DFT results

Ba2LaO6Ta (R-3), neutral missing oxygen atom, 30-atom simulation cell, with respect to the elemental phases by SevenNet-l3i5 (machine-learned potential) -> formation energy 6.17 eV
ordered Ta0.5Nb0.5Co3 (P-6m2), neutral missing cobalt atom (site 1 of 2), 24-atom simulation cell, with respect to the elemental phases by PET-OMat-S (machine-learned potential) -> formation energy 1.86 eV
AlCNb2 MAX phase (P63/mmc), neutral missing carbon atom, 32-atom simulation cell, with respect to the elemental phases by PET-OMat-S (machine-learned potential) -> formation energy 2.39 eV
ordered Ga0.4Al0.6Sb (R3m), neutral antimony-on-gallium antisite (site 1 of 2), 30-atom simulation cell, with respect to the elemental phases by PBE (remark: doubtful) -> formation energy 1.65 eV
AlGaO6Sc2 (Cm), neutral interstitial hydrogen, 30-atom simulation cell, with respect to the elemental phases by r2SCAN -> formation energy 1.80 eV
GeSi9Sn2 (P31m), neutral interstitial copper, 36-atom simulation cell, with respect to the elemental phases by r²SCAN+rVV10 -> formation energy 1.45 eV
GeSb2Se4, neutral Sb vacancy (site 2 of 2) in a sheet, 28-atom cell, from the pure elements by SevenNet-0 (machine-learned potential) (remark: doubtful: it includes the strain energy of another functional's geometry) -> formation energy 0.63 eV
Al3AsPSb (P3m1), neutral missing aluminum atom (next to 3 P and 1 Sb), 24-atom simulation cell, with respect to the elemental phases by PET-OMat-S (machine-learned potential) -> formation energy 3.44 eV